DFT results

clean Ru(0001), C atom (bonded to 3 H and Al, and to Ru of the surface; one of 2 alike) of intact adsorbed AlHMe2, coverage 0.99 per nm² by PBEsol ΔSCF on r2SCAN+rVV10 geometries (remark: its lab check passed, but had no case like this; at best metastable, as a reacted form is lower) => C 1s BE (vs. E_F, one-point calibration to experiment) 283.40 eV
zinc-blende boron monoarsenide, Zn at an interstitial site, charge +2 by HSE06 (partly with r2SCAN force constants) + T-matrix (remark: not checked against measurements) => phonon frequency at the scattering resonance 3.7 THz
gaseous ZrCl3(OtBu), name: (tert-butoxo)trichlorozirconium by ωB97M-V//ωB97X-D3(BJ) => O 2p character of the vertically ionized orbital 46 %, C 2p character of the vertically ionized orbital 28 %, Cl 3p character of the vertically ionized orbital 16 %, H 1s character of the vertically ionized orbital 5 %, root-mean-square orbital radius r_rms of the electron removed by vertical ionization 2.1 Å
Si–Cl bond cleavage in SiH3-Cl by HF in aqueous solution, 3 further explicit waters, etchant at 1 mol/L, associative path by LC-ωPBE-D3(BJ)/SMD//B3LYP-D4 (remark: this method missed its lab check; no saddle was found, so a constrained structure stands in for it) => ΔG of TS2 vs. separated reactants (Si–Cl cleavage, 25 °C) 43.2 kJ mol⁻¹
an O vacancy near the interface of amorphous HfO2 on amorphous InGaZn4O7, 6.6 Å into the amorphous InGaZn4O7 from interface 2, total charge +1, reaction: H in the O vacancy → the vacancy + H on a nearby anion by r2SCAN (remark: one path at one site in one model; an end point may not be fully relaxed; the path dips below its start; the products have a lower arrangement; not checked against measurements) => energy of the final state relative to the initial state 0.36 eV
β-Si3N4 in P63/m, Pt on Si's site, charge -1, spin 1/2, about C1 symmetry, nucleus: N with 2 Si at 1.66 Å and 1 Pt at 2.12 Å, 2.12 Å from the atom with the most spin by HSE06 => isotropic ¹⁴N hfcc 47.9 MHz, dipolar hyperfine coupling T of ¹⁴N (A∥ = A_iso + 2T) 10.4 MHz, C_Q(¹⁴N) -2.34 MHz, η 0.75, spin density integrated over the atom's Voronoi cell 0.206 electrons, s-projected spin magnetization within the atom's PAW sphere 0.018 electrons
α-quartz SiO2 in P3221, Ge on Si's site next to a vacancy of O, charge +2, atom: O with 1 Si at 1.68 Å and 1 Ge at 1.69 Å, 1.7 Å from the defect by r2SCAN => O Bader charge q (ground state) -1.33 e, defect-induced change in the Bader charge on oxygen 0.30 e
gaseous GaH2Cl, name: chlorodihydridogallium by binary-encounter-Bethe (BEB) theory on Hartree-Fock orbitals with an ωB97M-V threshold (remark: not checked against measurements) => σ_max (total electron-impact ionization) 6.94 Å², electron energy E_max at peak ionization cross section 70 eV